Formula & Symmetry & Case & Method & Remark & Formation enthalpy [eV per atom] \\
\hline
Ga$_2$ScAlO$_6$ & R3 & - & r2SCAN & - & -2.82 \\
BaMo2F8 & Immm & - & BEEF-vdW & not the ground state; doubtful: it includes the strain energy of another functional's geometry & -2.78 \\
RuIr$_8$ & I4/mmm & - & HSE06 & doubtful: it includes the strain energy of another functional's geometry & -0.02 \\
AgAuCu$_2$F$_{12}$ & C2 & - & PBEsol & - & -1.18 \\
SrCa$_3$MgIn$_3$ & R3m & - & r²SCAN+SOC & doubtful: it includes the strain energy of another functional's geometry & -0.46 \\
TaMo$_7$W & Imm2 & - & PBEsol & - & -0.07 \\
SnSiGeSe$_6$ & C2 & - & PBEsol+D3(BJ) & doubtful: it includes the strain energy of another functional's geometry & -0.17 \\
In$_2$Ga$_2$S$_5$Se & C2 & - & r²SCAN+SOC & doubtful: it includes the strain energy of another functional's geometry & -0.65 \\
Ta$_5$Ge & Cmmm & - & OFR2 & doubtful: it includes the strain energy of another functional's geometry & -0.10 \\
V$_5$MoMn$_4$ & P4/mmm & - & HSE06 & doubtful: it includes the strain energy of another functional's geometry & 0.36 \\
BiSb$_3$V$_4$O$_{16}$ & P2 & - & r2SCAN & - & -2.07 \\
CoPtCu & I4mm & - & HSE06 & doubtful: it includes the strain energy of another functional's geometry & -0.20 \\
La$_2$Sc$_2$BiSb & I4mm & - & AM05 & - & -0.80 \\
ZnSnO3 & R3m & sheet, 1 layer & HSE06+D3(BJ) & doubtful: it includes the strain energy of another functional's geometry & -1.42 \\
K2PuCl6 & C2/m & - & PET-OMat-S (machine-learned potential) & - & -2.09 \\
PbSn4Te5 & I4/m & - & PBEsol & - & -0.31 \\